| Compound | Symmetry | Functional | Debye temperature from elastic wave velocities [K] |
|---|---|---|---|
| Nb2CuSi2 | #71 | HSE06 hybrid DFT | 545.4 |
| Cu2GeS2Te | Imm2 | PBEsol+D3(BJ) | 282.6 |
| GeSi3O8 | P2/m | DFT (PBEsol) | 1021 |
| RbAgTe | #187 | DFT (PBEsol) | 173.2 |
| MgSc2Sn | #123 | DFT (PBEsol) | 359.6 |
| CsAgO2 | #47 | N12 | 220.1 |
| NbWMo2 | #123 | DFT (PBEsol) | 413.3 |
| Nb2WMo | Fm-3m | DFT (PBEsol) | 362.8 |
| Ca3Zn3BiAs2H3 | #146 | DFT (PBEsol) | 321.6 |
| B2AsSb | R3m | r2SCAN meta-GGA | 562.2 |
| Al3Tl2P3S3 | Pm | DFT (PBEsol) | 245.9 |
| Na5CuO4 | #12 | DFT (PBEsol) | 380.5 |
| BaTa2Se6 | #162 | HSE12s | 141.6 |
| KLi2PO3S | #8 | DFT (PBEsol) | 430.7 |
| Sr2PdCu | #160 | r2SCAN meta-GGA | 161.8 |
| LaLuCu2O2S2 | #99 | DFT (PBEsol) | 279.7 |
| ZrPt5 | #65 | DFT (PBEsol) | 298.2 |
| Cu2PbSTeSe | P21 | DFT (PBEsol) | 123.5 |
| Ti6InGaN2 | #225 | PET-OMAD-S (machine-learned potential) | 390.2 |
| manganese carbodiimide (MnCN2) | #187 | DFT (PBEsol) | 450.8 |
| Y2CdCu | P4/mmm | HSE06 hybrid DFT | 265.4 |
| MgIrRhAl | #216 | DFT (PBEsol) | 441.6 |
| Ag2PbSnS2Se2 | C2 | SevenNet-0 (machine-learned potential) | 131.3 |
| lithium aluminum telluride (LiAlTe2) | #164 | DFT (PBEsol) | 246.8 |
| Al2NP | #26 | PET-OMAD-S (machine-learned potential) | 644.2 |
| GaAlBAs3 | Imm2 | MACE-MPA-0 (machine-learned potential) | 336.7 |
| CsAuSe2O8 | #2 | DFT (PBEsol) | 152.3 |
| Ca2HfZrAs4 | #10 | DFT (PBEsol) | 333.8 |
| NbMoSi4 | #12 | HSE06 hybrid DFT | 711.8 |
| Li2BeSnS4 | #82 | DFT (PBEsol) | 339.6 |
| NaIn3P2Se2 | #115 | DFT (PBEsol) | 172.9 |
| BaMgCu2 | #166 | DFT (PBEsol) | 207.8 |